{"formula": "tetragonal AuCrNNi₂", "sg": "P4/mmm", "xc": "DFT (r2SCAN)", "remark": "not the ground state; doubtful", "volume [Å³/atom]": 11.7}
{"formula": "tetragonal Ag₈Fe", "sg": "I4/mmm", "xc": "SevenNet-0 (machine-learned potential)", "volume [Å³/atom]": 17.7}